Formula & Symmetry & Case & Theory & Result \\
\hline
wurtzite ZnS & P63mc & - & r2SCAN & W$_{adh}$ with Ag(001) (DFT, r²SCAN) 0.37 J/m²; interfacial energy with Ag(001) (r2SCAN) 1.13 J/m²; wetting ratio W$_{ad}$/2γ with Ag(001) (r²SCAN) 0.19 \\
Ba$_{3}$TiO$_{5}$ & #140 & partner: Ag(001) & r2SCAN & W$_{adh}$ with Ag(001) (DFT, r²SCAN) 0.23 J/m²; wetting ratio W$_{ad}$/2γ with Ag(001) (r²SCAN) 0.11; interfacial energy with Ag(001) (r2SCAN) 1.52 J/m² \\